| formula | space group | system | theory | remark | result |
|---|---|---|---|---|---|
| CuZnAs | P63mc | - | HSE06 | doubtful: it includes the strain energy of another functional's geometry | energy of formation -0.16 eV per atom |
| InAl3Sb4 | I-42m | neutral Li interstitial, 32-site supercell, all Δμ = 0 relative to the elemental phases | PET-MAD-S 1.6+D3(BJ) (machine-learned potential) | - | defect formation energy -0.76 eV |